Simulation summary

r²SCAN gives orthorhombic MoNiPt$_2$ (space group Pmmm) a Mo 4d partial density of states at the Fermi level per eV per Mo atom of 0.99, a Ni 3d partial density of states at the Fermi level per eV per Ni atom of 0.93 and a Pt 5d partial density of states at the Fermi level per eV per Pt atom of 0.38.
r2SCAN+rVV10 gives triclinic In$_2$(C$_2$O$_4$)(SeO$_3$)$_2$·4H$_2$O (space group P-1) a hole mass m$_h$ at 10° off the b-axis of 1.3 mₑ, a m$_h$* at 13° from [101] of 2.6 mₑ and a valence-band hole effective mass at an angle of 27° to a of 14 mₑ.